With RPBE ΔSCF on r²SCAN+rVV10 geometries, we obtain for a Si atom (in C8H20N2Si; bonded to 2 N, and to O and Ru of the surface) of reacted SiH2(NHtBu)2 (split into C8H20N2Si (on O and Ru) and 2 × H (on Ru)) on 0.25 ML O(hcp)/Ru(0001)-(2×2) (coverage 0.57 × 10¹⁴ cm⁻²) (remark: its lab check passed, but had no case like this; other products may be lower) an E_B(Si 2p3/2) (E_F = 0, calibrated to one experimental line) of 100.53 eV.